[HSE06-D3(BJ)//r2SCAN+rVV10] amorphous SiO2 with 1.4 free OH per nm², etch step (*O)SiF3 + HF(g) + H2O(g) → *OH + H2O(g) + SiF4(g) (HF breaking the last Si-O back bond, with H2O as the proton's relay; once the site has reacted with 2 HF), at the Si that starts bonded to F at 1.56, F at 1.57, F at 1.58 and O at 1.59 Å, whose 1.59 Å bond breaks, 1.45 nm² cell (remark: one patch of a glass that a learned potential made; one site of one small amorphous model; the surface is metastable, as it has a lower form): calculated gap of the thin slab with its surface states (before the step) = 6.79 eV, highest occupied level of the slab (before the step, relative to vacuum) = -8.91 eV, lowest unoccupied level of the slab (before the step, relative to vacuum) = -2.13 eV, calculated gap of the thin slab with its surface states (after the step, with any gaseous product gone) = 6.73 eV, highest occupied level of the slab (after the step, with any gaseous product gone, relative to vacuum) = -8.67 eV, lowest unoccupied level of the slab (after the step, with any gaseous product gone, relative to vacuum) = -1.94 eV
[HSE06-D3(BJ)//r2SCAN+rVV10] Si(110), with one H on each top Si atom, etch step (*Si)(*SiH)2Si• + HF(g) → (*Si)(*SiH)2SiF + H(g) (the dangling bond taking F from HF), 1.25 nm² cell (remark: its k-points omit Γ, so the gap may be too wide): calculated gap of the thin slab with its surface states (before the step) = 1.57 eV, highest occupied level of the slab (before the step, relative to vacuum) = -5.28 eV, lowest unoccupied level of the slab (before the step, relative to vacuum) = -3.71 eV, calculated gap of the thin slab with its surface states (after the step, with any gaseous product gone) = 2.51 eV, highest occupied level of the slab (after the step, with any gaseous product gone, relative to vacuum) = -5.70 eV, lowest unoccupied level of the slab (after the step, with any gaseous product gone, relative to vacuum) = -3.19 eV